2H-MoSe2 (P63/mmc) with Sn on 4.17% of the Mo sites (6.7×10²⁰ cm⁻³), bulk layered crystal, periodic array of neutral dopants, at the undoped r2SCAN+rVV10 lattice, no spin-orbit coupling by r2SCAN on r2SCAN+rVV10 geometries (remark: not checked against measurements) → EC at 0.25 of K→H minus E_CBM (undoped host) 0.179 eV, change on doping in the energy of the conduction valley at 0.25 of the way from K to H relative to the band edge 0.056 eV, energy of the K valence-band valley below the valence-band maximum in the undoped host 0.323 eV
2H-WSe₂:F (P63/mmc, [F] = 6.7×10²⁰ cm⁻³, 2.08% of Se sites), bulk layered material, dopants in the neutral charge state, periodically repeated, pristine-host r2SCAN+rVV10 cell, Cs (m) point symmetry at the dopant site, without SOC by TASK on r2SCAN+rVV10 geometries (remark: not checked against measurements; another form is close in energy, and other methods may prefer it) → EC at 0.25 of K→H minus E_CBM (undoped host) 0.097 eV, change on doping in the energy of the conduction valley at 0.25 of the way from K to H relative to the band edge -0.012 eV, energy of the K valence-band valley below the valence-band maximum in the undoped host 0.222 eV, change upon doping in how far the K valence valley lies below the VBM 0.010 eV
2H-MoSe₂:S (P63/mmc, [S] = 3.2×10²⁰ cm⁻³, 1% of Se sites), bulk layered compound, periodic impurities in the neutral charge state, lattice vectors from r2SCAN+rVV10 before doping, SOC off by TASK on r2SCAN+rVV10 geometries (remark: not checked against measurements) → EC at 0.25 of K→H minus E_CBM (undoped host) 0.032 eV, change on doping in the energy of the conduction valley at 0.25 of the way from K to H relative to the band edge -0.011 eV, energy of the K valence-band valley below the valence-band maximum in the undoped host 0.330 eV, change upon doping in how far the K valence valley lies below the VBM 0.007 eV
2H-phase WS₂ (P63/mmc) with 6.25% substitution of Se for S (dopant density 2.3×10²¹ cm⁻³), bulk layered compound, periodic impurities in the neutral charge state, lattice vectors from r2SCAN+rVV10 before doping, SOC off by LAK on r2SCAN+rVV10 geometries (remark: not checked against measurements) → EC at 0.25 of K→H minus E_CBM (undoped host) 0.162 eV, change on doping in the energy of the conduction valley at 0.25 of the way from K to H relative to the band edge 0.064 eV